Relaxed structures from a DFT study of Pt on Ge's site at the 90° Shockley partial in Ge (Fd-3m)

They can include metastable forms and reference structures, such as a clean host or a free molecule. Learned potentials proposed many of the starting structures, and made any amorphous part.

The defect in the dipole's cell (Ge575Pt, charge +1), relaxed in r2SCAN:
576
Lattice="19.6782 -19.7375 0.0104 21.9969 19.7375 -0.0297 0 0 16.0607" pbc="T T T"
Ge 20.5 -16.86 0.019
Ge 22.783 -16.028 0.014
Ge 15.734 -13.562 0.017
Ge 22.683 -13.571 0.007
Ge 18.052 -12.736 0.014
Ge 24.962 -12.713 0
Ge 11.008 -10.295 0.021
Ge 18.018 -10.268 0.007
Ge 20.34 -9.452 0.001
Ge 20.369 -6.987 0
Ge 15.73 -6.157 -0.001
Ge 8.613 -6.145 0.012
Ge 36.31 -3.784 -0.002
Ge 8.53 -3.668 0
Ge 15.836 -3.687 -0.001
Ge 22.815 -3.705 -0.004
Ge 3.829 -2.879 0.026
Ge 18.21 -2.878 -0.005
Ge 18.526 -0.424 0.005
Ge 1.129 0.41 0.038
Ge 35.528 2.824 0.013
Ge 7.673 2.916 -0.007
Ge 21.156 2.87 -0.002
Ge 14.359 3.023 0.011
Ge 30.625 3.588 0.047
Ge 23.504 3.698 -0.003
Ge 37.83 3.709 0.003
Ge 16.662 3.768 -0.001
Ge 30.651 6.091 0.021
Ge 16.721 6.206 0.003
Ge 23.613 6.161 -0.001
Ge 33 6.936 -0.003
Ge 19.027 7.008 -0.003
Ge 25.955 6.969 0.004
Ge 25.984 9.44 0.002
Ge 19.046 9.457 0.003
Ge 14.451 10.264 0.02
Ge 21.35 10.281 -0.004
Ge 28.316 10.26 0.014
Ge 21.313 12.74 -0.003
Ge 28.29 12.739 0
Ge 16.709 13.515 -0.008
Ge 23.619 13.562 -0.006
Ge 23.522 16.024 -0.006
Ge 18.889 16.837 -0.009
Ge 3.495 -0.415 0.086
Ge 7.952 0.448 0.072
Ge 14.418 12.698 0.059
Ge 31.876 -2.835 0.293
Ge 13.928 0.644 0.27
Ge 32.573 -0.554 0.757
Ge 11.607 0.649 1.301
Ge 34.857 -0.59 1.781
Ge 11.043 3.001 1.837
Ge 30.634 -6.996 1.92
Ge 12.197 -6.083 1.943
Ge 26.345 -3.721 1.941
Ge 12.235 -3.577 1.874
Ge 24.349 0.4 1.929
Ge 8.718 7.067 1.93
Ge 17.046 -16.852 2.031
Ge 19.341 -16.015 2.029
Ge 19.232 -13.555 2.019
Ge 26.123 -13.526 1.993
Ge 14.507 -12.791 2.023
Ge 21.536 -12.733 2.012
Ge 14.501 -10.294 2.012
Ge 21.5 -10.272 2.006
Ge 28.372 -10.245 1.967
Ge 16.839 -9.461 2.018
Ge 9.838 -9.436 2.03
Ge 23.805 -9.44 2.002
Ge 30.671 -9.443 1.965
Ge 16.873 -6.98 2.018
Ge 23.835 -6.985 1.996
Ge 9.843 -6.927 2.015
Ge 19.218 -6.169 2.01
Ge 26.15 -6.172 1.974
Ge 5.033 -3.69 2.039
Ge 19.333 -3.701 2.014
Ge 35.256 -2.988 2.04
Ge 21.685 -2.876 1.997
Ge 28.703 -2.9 1.955
Ge 7.356 -2.828 2.045
Ge 14.679 -2.814 1.983
Ge 21.976 -0.42 1.985
Ge 28.847 -0.429 1.961
Ge 17.494 0.425 2.034
Ge 39.373 0.42 1.999
Ge 4.265 2.885 2.016
Ge 17.721 2.884 2.011
Ge 24.664 2.856 1.991
Ge 34.183 3.537 2.014
Ge 27.06 3.638 1.99
Ge 20.043 3.705 2.007
Ge 6.511 3.767 1.978
Ge 13.272 3.9 1.992
Ge 27.132 6.123 2
Ge 34.164 6.057 2.002
Ge 20.147 6.164 2.006
Ge 13.297 6.307 2.002
Ge 29.492 6.923 2.045
Ge 15.607 7.04 2.01
Ge 22.468 6.992 2.005
Ge 29.507 9.428 2.02
Ge 15.606 9.469 2.022
Ge 22.5 9.456 2.007
Ge 17.9 10.283 2.009
Ge 24.822 10.276 2.006
Ge 17.859 12.729 2.01
Ge 24.795 12.745 2.006
Ge 20.149 13.556 2.006
Ge 27.115 13.579 2.007
Ge 20.046 16.009 2.001
Ge 22.329 16.845 2
Ge 22.019 19.309 2.01
Ge 32.94 -6.241 2.082
Ge 15.18 -0.382 2.082
Ge 4.672 0.433 2.091
Ge 31.72 2.794 2.132
Ge 32.991 -3.814 2.204
Ge 7.085 -0.357 2.197
Ge 31.12 0.393 2.451
Ge 11.743 -0.357 3.605
Ge 11.13 -2.765 3.909
Ge 27.681 0.376 3.944
Ge 35.802 0.374 3.875
Ge 9.889 3.853 3.858
Ge 9.871 6.277 3.914
Ge 20.513 -16.851 4.036
Ge 22.793 -16.011 4.033
Ge 15.73 -13.576 4.026
Ge 22.689 -13.559 4.021
Ge 18.05 -12.746 4.025
Ge 24.978 -12.728 4.011
Ge 11.007 -10.301 4.032
Ge 18.021 -10.278 4.019
Ge 24.938 -10.283 4.005
Ge 20.343 -9.458 4.013
Ge 27.231 -9.462 3.984
Ge 13.334 -9.427 4.011
Ge 20.377 -6.994 4.009
Ge 27.236 -7.034 3.986
Ge 13.35 -6.922 3.985
Ge 29.545 -6.294 3.976
Ge 22.699 -6.166 4.001
Ge 8.681 -6.057 4.034
Ge 15.712 -6.129 4.023
Ge 29.601 -3.889 4.013
Ge 22.841 -3.709 3.982
Ge 15.792 -3.646 4.03
Ge 8.669 -3.535 4.026
Ge 3.8 -2.889 4.037
Ge 18.187 -2.861 4.021
Ge 25.185 -2.892 3.956
Ge 3.478 -0.423 4.041
Ge 25.369 -0.432 3.972
Ge 38.199 -0.431 3.964
Ge 1.152 0.423 4.019
Ge 20.879 0.416 4.027
Ge 28.174 2.814 4.039
Ge 35.497 2.838 4.001
Ge 14.295 2.912 3.975
Ge 21.169 2.872 4.011
Ge 7.622 3.016 4.012
Ge 16.607 3.715 4.013
Ge 23.518 3.695 3.999
Ge 37.818 3.693 4
Ge 16.698 6.169 4.016
Ge 23.624 6.164 4.007
Ge 33.001 6.928 4.019
Ge 19.009 6.985 4.011
Ge 25.969 6.975 4.005
Ge 12.152 7.091 3.994
Ge 19.035 9.438 4.012
Ge 12.138 9.519 3.99
Ge 26.003 9.457 4.009
Ge 14.456 10.26 4.031
Ge 21.339 10.269 4.015
Ge 28.34 10.294 4.019
Ge 21.304 12.729 4.014
Ge 28.336 12.791 4.01
Ge 16.708 13.529 4.025
Ge 23.608 13.55 4.012
Ge 23.502 16.009 4.008
Ge 18.914 16.852 4.018
Ge 36.348 -3.766 4.069
Ge 18.506 -0.407 4.082
Ge 14.036 0.448 4.06
Ge 30.645 6.092 4.091
Ge 14.426 12.686 4.058
Ge 31.822 -2.992 4.221
Ge 30.612 3.59 4.165
Ge 8.05 0.627 4.3
Ge 31.248 -0.638 4.747
Ge 10.362 0.639 5.339
Ge 28.926 -0.637 5.765
Ge 10.924 2.981 5.866
Ge 8.731 7.046 5.948
Ge 17.021 -16.861 6.044
Ge 19.324 -16.027 6.042
Ge 19.223 -13.566 6.036
Ge 26.122 -13.512 6.033
Ge 14.554 -12.738 6.033
Ge 21.528 -12.742 6.03
Ge 14.526 -10.26 6.016
Ge 21.491 -10.283 6.024
Ge 28.382 -10.258 5.986
Ge 23.795 -9.458 6.012
Ge 30.681 -9.456 6.019
Ge 9.837 -9.444 6.041
Ge 16.859 -9.444 6.023
Ge 16.89 -6.974 6.018
Ge 23.816 -7.009 6.01
Ge 30.676 -7.035 6.016
Ge 9.842 -6.938 6.037
Ge 19.233 -6.165 6.015
Ge 26.123 -6.207 5.996
Ge 12.19 -6.091 6.009
Ge 26.194 -3.77 5.996
Ge 5.013 -3.711 6.035
Ge 19.359 -3.703 6.008
Ge 12.221 -3.587 5.983
Ge 28.491 -3.014 5.991
Ge 21.715 -2.875 5.996
Ge 7.316 -2.824 6.023
Ge 21.996 -0.421 6.025
Ge 34.897 -0.447 5.976
Ge 24.332 0.415 6.004
Ge 39.369 0.413 5.964
Ge 4.27 2.898 6.029
Ge 17.707 2.878 6.024
Ge 24.641 2.871 6.017
Ge 20.039 3.698 6.015
Ge 27.012 3.68 6.024
Ge 34.319 3.672 6.041
Ge 6.522 3.79 6.04
Ge 13.231 3.752 5.987
Ge 34.231 6.147 6.024
Ge 13.263 6.202 5.99
Ge 20.144 6.161 6.019
Ge 27.113 6.153 6.026
Ge 15.571 6.997 6.021
Ge 22.469 6.981 6.016
Ge 15.587 9.44 6.037
Ge 22.498 9.445 6.02
Ge 29.496 9.454 6.037
Ge 17.891 10.25 6.019
Ge 24.822 10.259 6.02
Ge 17.86 12.693 6.018
Ge 24.788 12.729 6.018
Ge 20.144 13.555 6.019
Ge 27.106 13.559 6.017
Ge 20.063 16.014 6.028
Ge 22.345 16.85 6.021
Ge 22.05 19.319 5.996
Ge 32.974 -6.262 6.086
Ge 35.18 -2.916 6.05
Ge 14.634 -2.813 6.062
Ge 6.805 -0.385 6.13
Ge 4.502 0.43 6.073
Ge 17.324 0.432 6.09
Ge 29.465 6.966 6.064
Ge 32.966 -3.841 6.178
Ge 14.898 -0.344 6.198
Ge 31.995 2.808 6.152
Ge 32.62 0.397 6.462
Ge 10.231 -0.39 7.618
Ge 10.853 -2.803 7.915
Ge 27.948 0.342 7.866
Ge 36.043 0.381 7.948
Ge 9.89 3.839 7.906
Ge 22.788 -16.019 8.045
Ge 15.734 -13.564 8.047
Ge 22.694 -13.56 8.037
Ge 18.052 -12.736 8.044
Ge 24.973 -12.695 8.031
Ge 18.018 -10.268 8.037
Ge 24.945 -10.252 8.023
Ge 13.343 -9.453 8.025
Ge 20.34 -9.45 8.031
Ge 27.247 -9.436 7.995
Ge 13.375 -6.964 7.999
Ge 20.371 -6.987 8.028
Ge 27.265 -6.995 8.006
Ge 15.729 -6.157 8.026
Ge 22.696 -6.165 8.018
Ge 29.572 -6.193 8.019
Ge 8.612 -6.145 8.042
Ge 36.324 -3.793 8.034
Ge 8.529 -3.669 8.03
Ge 15.839 -3.687 8.024
Ge 22.809 -3.703 8.019
Ge 29.617 -3.749 8.038
Ge 18.215 -2.876 8.017
Ge 25.14 -2.879 8.001
Ge 18.528 -0.423 8.033
Ge 25.526 -0.434 7.956
Ge 38.346 -0.434 7.999
Ge 20.864 0.416 8.012
Ge 28.213 2.809 7.994
Ge 35.526 2.82 8.049
Ge 7.674 2.915 8.023
Ge 21.156 2.87 8.027
Ge 14.358 3.027 8.037
Ge 23.504 3.696 8.027
Ge 37.828 3.707 8.035
Ge 16.66 3.771 8.028
Ge 16.718 6.21 8.032
Ge 23.612 6.159 8.03
Ge 9.864 6.261 7.956
Ge 32.998 6.937 8.028
Ge 12.162 7.037 7.997
Ge 19.025 7.009 8.027
Ge 25.956 6.962 8.04
Ge 25.985 9.436 8.035
Ge 12.157 9.457 7.999
Ge 19.043 9.458 8.033
Ge 14.455 10.256 8.05
Ge 21.348 10.28 8.027
Ge 28.315 10.26 8.046
Ge 21.308 12.739 8.029
Ge 28.289 12.739 8.031
Ge 16.717 13.509 8.02
Ge 23.616 13.561 8.027
Ge 23.519 16.022 8.032
Ge 18.897 16.835 8.032
Ge 20.506 -16.856 8.051
Ge 11.007 -10.295 8.051
Ge 3.827 -2.88 8.06
Ge 3.499 -0.415 8.12
Ge 1.136 0.414 8.074
Ge 7.953 0.447 8.102
Ge 30.624 3.584 8.084
Ge 30.651 6.088 8.054
Ge 14.429 12.689 8.087
Ge 31.921 -2.979 8.208
Ge 13.928 0.647 8.297
Ge 32.485 -0.637 8.741
Ge 11.608 0.648 9.33
Ge 34.796 -0.632 9.777
Ge 12.237 -3.577 9.903
Ge 11.044 3 9.866
Ge 19.231 -13.558 10.049
Ge 26.122 -13.531 10.022
Ge 21.534 -12.735 10.042
Ge 14.498 -10.298 10.041
Ge 21.497 -10.276 10.034
Ge 28.373 -10.255 9.998
Ge 16.836 -9.463 10.046
Ge 30.687 -9.503 10.014
Ge 23.8 -9.444 10.031
Ge 30.68 -7.086 10.004
Ge 16.869 -6.982 10.045
Ge 23.826 -6.992 10.026
Ge 9.843 -6.927 10.045
Ge 19.212 -6.17 10.035
Ge 26.137 -6.178 10.014
Ge 12.197 -6.082 9.973
Ge 19.325 -3.702 10.04
Ge 26.231 -3.724 10.013
Ge 21.673 -2.875 10.022
Ge 28.538 -2.917 10.047
Ge 14.683 -2.812 10.011
Ge 28.809 -0.458 10.006
Ge 21.971 -0.42 10.017
Ge 24.344 0.402 9.965
Ge 39.368 0.417 10.032
Ge 4.266 2.884 10.045
Ge 17.72 2.884 10.04
Ge 24.662 2.855 10.025
Ge 34.172 3.529 10.043
Ge 27.061 3.622 10.036
Ge 20.042 3.705 10.037
Ge 6.51 3.765 10.007
Ge 13.273 3.898 10.021
Ge 27.134 6.113 10.04
Ge 34.158 6.052 10.031
Ge 20.146 6.164 10.036
Ge 13.299 6.304 10.03
Ge 15.606 7.041 10.043
Ge 22.467 6.99 10.036
Ge 8.715 7.062 9.958
Ge 22.499 9.454 10.038
Ge 17.899 10.283 10.042
Ge 24.821 10.275 10.037
Ge 17.854 12.728 10.047
Ge 24.794 12.744 10.037
Ge 20.145 13.554 10.04
Ge 27.115 13.578 10.038
Ge 20.036 16.006 10.046
Ge 22.321 16.844 10.038
Ge 22.017 19.309 10.041
Ge 17.045 -16.855 10.061
Ge 19.34 -16.017 10.059
Ge 14.502 -12.795 10.052
Ge 9.838 -9.437 10.06
Ge 32.962 -6.281 10.131
Ge 5.035 -3.69 10.071
Ge 35.215 -3.022 10.062
Ge 7.357 -2.829 10.076
Ge 15.181 -0.379 10.11
Ge 4.676 0.432 10.122
Ge 17.496 0.426 10.063
Ge 29.491 6.919 10.076
Ge 29.507 9.425 10.051
Ge 15.604 9.472 10.059
Ge 32.947 -3.859 10.218
Ge 7.088 -0.358 10.227
Ge 31.712 2.755 10.16
Ge 31.1 0.345 10.483
Ge 11.744 -0.356 11.634
Ge 11.133 -2.765 11.938
Ge 35.759 0.35 11.881
Ge 9.888 3.848 11.887
Ge 9.871 6.27 11.941
Ge 22.686 -13.563 12.05
Ge 24.974 -12.735 12.039
Ge 18.014 -10.285 12.048
Ge 24.931 -10.292 12.033
Ge 20.334 -9.465 12.041
Ge 27.224 -9.475 12.011
Ge 13.333 -9.429 12.04
Ge 20.361 -7.001 12.036
Ge 27.224 -7.048 12.019
Ge 13.349 -6.923 12.015
Ge 29.54 -6.328 12.005
Ge 22.677 -6.174 12.025
Ge 29.559 -3.924 12.023
Ge 22.789 -3.716 12.027
Ge 25.108 -2.891 12.007
Ge 25.35 -0.438 12.015
Ge 38.172 -0.437 11.981
Ge 27.677 0.327 12.008
Ge 1.154 0.422 12.047
Ge 35.486 2.822 12.024
Ge 14.295 2.912 12.007
Ge 21.167 2.871 12.041
Ge 7.622 3.012 12.041
Ge 16.607 3.714 12.044
Ge 23.517 3.694 12.033
Ge 37.808 3.684 12.027
Ge 16.698 6.169 12.048
Ge 23.624 6.164 12.038
Ge 32.998 6.923 12.049
Ge 19.008 6.984 12.042
Ge 25.969 6.975 12.037
Ge 12.158 7.066 12.034
Ge 19.034 9.438 12.045
Ge 12.148 9.484 12.034
Ge 26.003 9.457 12.039
Ge 21.339 10.268 12.046
Ge 28.341 10.294 12.049
Ge 21.303 12.727 12.046
Ge 28.337 12.791 12.04
Ge 23.607 13.55 12.042
Ge 23.503 16.008 12.038
Ge 20.512 -16.853 12.065
Ge 22.792 -16.014 12.062
Ge 15.724 -13.584 12.055
Ge 18.044 -12.753 12.053
Ge 11.005 -10.304 12.062
Ge 8.682 -6.057 12.064
Ge 15.711 -6.129 12.052
Ge 36.295 -3.772 12.113
Ge 15.791 -3.646 12.06
Ge 8.672 -3.535 12.056
Ge 3.801 -2.889 12.067
Ge 18.187 -2.862 12.052
Ge 3.479 -0.425 12.069
Ge 18.504 -0.408 12.112
Ge 14.037 0.448 12.09
Ge 20.877 0.415 12.06
Ge 28.177 2.779 12.089
Ge 30.644 6.08 12.118
Ge 14.455 10.256 12.075
Ge 14.423 12.683 12.122
Ge 16.702 13.525 12.067
Ge 18.874 16.845 12.055
Ge 31.782 -3.016 12.241
Ge 30.611 3.574 12.192
Ge 8.052 0.624 12.33
Ge 31.223 -0.67 12.794
Ge 10.362 0.638 13.37
Ge 28.909 -0.766 13.835
Ge 10.924 2.98 13.897
Ge 14.524 -10.262 14.046
Ge 28.374 -10.275 14.012
Ge 23.778 -9.477 14.039
Ge 30.674 -9.483 14.049
Ge 30.652 -7.062 14.044
Ge 16.887 -6.976 14.049
Ge 23.777 -7.032 14.032
Ge 19.228 -6.168 14.047
Ge 26.074 -6.241 14.018
Ge 12.191 -6.091 14.04
Ge 26.138 -3.81 14.019
Ge 19.346 -3.705 14.048
Ge 12.223 -3.587 14.014
Ge 21.695 -2.877 14.045
Ge 34.886 -0.449 14.006
Ge 24.325 0.415 14.045
Ge 39.359 0.41 13.979
Ge 13.232 3.746 14.024
Ge 20.039 3.697 14.046
Ge 13.266 6.193 14.031
Ge 20.144 6.161 14.05
Ge 8.728 7.032 13.975
Ge 22.469 6.981 14.047
Ge 22.499 9.446 14.05
Ge 24.822 10.262 14.049
Ge 24.79 12.731 14.046
Ge 27.108 13.56 14.046
Ge 22.338 16.849 14.046
Ge 22.043 19.318 14.017
Ge 17.016 -16.864 14.069
Ge 19.32 -16.032 14.07
Ge 19.217 -13.572 14.065
Ge 26.116 -13.519 14.062
Ge 21.521 -12.752 14.059
Ge 14.552 -12.741 14.062
Ge 21.477 -10.296 14.052
Ge 9.837 -9.445 14.072
Ge 16.857 -9.447 14.054
Ge 9.843 -6.939 14.067
Ge 32.939 -6.249 14.139
Ge 5.016 -3.711 14.063
Ge 28.459 -3.187 14.054
Ge 35.104 -2.921 14.102
Ge 7.32 -2.824 14.052
Ge 14.635 -2.813 14.093
Ge 21.99 -0.423 14.061
Ge 4.502 0.427 14.102
Ge 17.323 0.43 14.122
Ge 4.268 2.895 14.059
Ge 17.707 2.876 14.055
Ge 24.64 2.87 14.051
Ge 27.012 3.678 14.055
Ge 34.316 3.667 14.067
Ge 6.519 3.785 14.069
Ge 34.23 6.143 14.052
Ge 27.114 6.151 14.055
Ge 15.572 6.994 14.056
Ge 29.466 6.963 14.09
Ge 15.588 9.436 14.075
Ge 29.497 9.452 14.065
Ge 17.891 10.251 14.053
Ge 17.86 12.695 14.056
Ge 20.144 13.554 14.051
Ge 20.053 16.014 14.052
Ge 6.805 -0.386 14.16
Ge 14.897 -0.344 14.23
Ge 31.993 2.804 14.177
Ge 32.845 -3.824 14.264
Ge 32.614 0.396 14.49
Ge 10.23 -0.39 15.649
Ge 10.854 -2.803 15.946
Ge 27.959 0.328 15.886
Ge 9.89 3.839 15.938
Ge 27.223 -9.482 16.019
Ge 27.206 -7.054 16.017
Ge 13.376 -6.964 16.031
Ge 29.445 -6.148 15.954
Pt 29.718 -3.771 16.025
Ge 25.154 -2.892 16.04
Ge 25.533 -0.444 15.985
Ge 38.355 -0.43 16.022
Ge 20.86 0.416 16.046
Ge 36.057 0.388 15.967
Ge 28.216 2.802 16.017
Ge 9.862 6.262 15.988
Ge 12.159 7.04 16.033
Ge 12.15 9.465 16.036
Ge 24.921 -10.276 16.051
Ge 13.344 -9.453 16.056
Ge 22.694 -6.168 16.051
